Calculated properties

compound	space group	system	theory	result
triclinic Mn17O4(AsO6)2(AsO4)4	P-1	-	r²SCAN+U	density 4.82 g/cm³; energy relative to the most stable decomposition products 6 meV/atom
monoclinic Ag2HfI2Cl4	P2/c	-	G0W0 with spin-orbit coupling	calculated band gap E_g 3.3 eV
orthorhombic ordered W0.375Mo0.625	Pmm2	H_i	DFT-r2SCAN	interstitial hydrogen binding energy -0.58 eV; volume occupied by a single inserted H atom 3.2 Å^3; change in total magnetic moment of the cell on adding one H atom 0.00 μ_B
tetragonal Y9N11	P4/mmm	-	DFT-r2SCAN	net magnetization 0.0 μB per atom
Ni2Cu2Zn3	I4/mmm	-	DFT-r2SCAN	mean atomic volume 12 A^3/atom
W5Ge3	I4/mcm	-	DFT-r2SCAN	density 15.62 g/cm³; energy relative to the most stable decomposition products 225 meV/atom; atomization energy per atom 6.21 eV per atom; DOS at E_F 0.50 per eV per atom
monoclinic ordered Hf0.5Ti0.5O2	P2/c	-	DFT-HSE06	calculated smallest direct gap 5.09 eV
monoclinic BaCa2(O2)3	C2/c	-	DFT-r2SCAN	calculated smallest direct gap 3.06 eV
Zr4Pd3CuSn4	P-43m	-	DFT-r2SCAN	calculated band gap E_g 0.0 eV
NbMnSi	P-62m	(20-21) surface	DFT-r2SCAN	WF 4.2 eV
Pt3Te8	R-3	-	DFT-r2SCAN	mean atomic volume 26 A^3/atom
tetragonal Zn3Al2GeSe8	P-4	-	r²SCAN+rVV10	E_f -0.8 eV per atom
KAl4O2N3	P-4m2	(001) surface	band alignment in G0W0 (on r²SCAN's bands)	G0W0 ionization potential of the most stable surface 2.45 eV; G0W0 electron affinity -3.77 eV
ScTaGe	P4/nmm	-	DFT-r2SCAN	bulk modulus B 127 GPa
AgCuReCl6	P21	-	r²SCAN+rVV10	mean atomic volume 22 A^3/atom
tetragonal Ba3TiO5	P4/mmm	-	DFT-r2SCAN	density 5.98 g/cm³; energy relative to the most stable decomposition products 21 meV/atom; atomization energy per atom 5.93 eV per atom
rhombohedral TlScSe2	R-3m	-	DFT-HSE06	calculated smallest direct gap 1.95 eV
Cs2Cd2AsI3	P-4m2	-	DFT-HSE06	calculated smallest direct gap 2.31 eV; calculated E_g (with SOC) 2.12 eV
trigonal LiIrCuZn3	P3m1	-	DFT-r2SCAN	bulk modulus B 127 GPa
orthorhombic Ti5Ge4	Pnma	-	DFT-PBEsol	shear modulus G 89 GPa; Young modulus 221 GPa
NiAl3	Pnma	-	DFT-r2SCAN	mean atomic volume 14 A^3/atom
monoclinic Al3O4(OH)	C2	-	DFT-r2SCAN	r2SCAN high-frequency relative permittivity 3.00
tetragonal Nb3Ir3Pt2	P4_2/n	-	DFT-r2SCAN	calculated band gap E_g 0.0 eV
orthorhombic InAsO4 (indium arsenate)	Pbcn	-	an optimally tuned hybrid (PBE-based, with a spin-orbit correction)	calculated direct–fundamental bandgap difference (optimally tuned hybrid functional) 0.02 eV